Calculated properties

| Crystal | Space group | System | Method | Remark | Enthalpy of formation [eV/atom] |
|---|---|---|---|---|---|
| As2AlNP2 | P3m1, #156 | - | MACE-MPA-0 (machine-learned potential) | doubtful: it relaxed to a cell whose proportions differ from the given one's by over 8% | 0.17 |
| HgPbSe2 | P3m1 | - | WC | - | -0.21 |
| ZrHf3O8 | I-42d, #122 | - | MS2 | doubtful: it includes the strain energy of another functional's geometry | -3.67 |
| Ga4Se3S | P3m1, #156 | - | PBE+D2 | doubtful: it includes the strain energy of another functional's geometry | -0.60 |
| Ga2AlSbAs2 | P3m1, #156 | - | r2SCAN | - | -0.37 |
| CaHgC2O6 | R-3 | - | r2SCAN | - | -1.75 |
| KAs4O6Cl | P6/mmm, #191 | - | PBE | - | -1.31 |
| MoIrSiGe | Pmm2, #25 | - | PBE | - | -0.18 |
| Ru2N | R-3m, #166 | - | PBE | - | 0.54 |
| ScSb3SeTe5 | Pm, #6 | - | PET-OMat-S+D3(BJ) (machine-learned potential) | - | -0.44 |
| LiInC12 | P6/mmm, #191 | - | PBE | - | -0.04 |
| AgCuNiSn | Pmn21 | - | MS2 | doubtful: it includes the strain energy of another functional's geometry | 0.00 |
| SrPbHf2O6 | Amm2 | - | MACE-MPA-0 (machine-learned potential) | - | -3.14 |
| CdHgAsBr | R3m, #160 | - | r2SCAN | - | -0.33 |
| Zr5C2N3 | R-3m | - | MACE-MPA-0 (machine-learned potential) | - | -1.45 |
| CdZn3O4 | Cm, #8 | P1 configuration, 46% heteroatomic pairs | MACE-MPA-0+D3(BJ) (machine-learned potential) | - | -1.45 |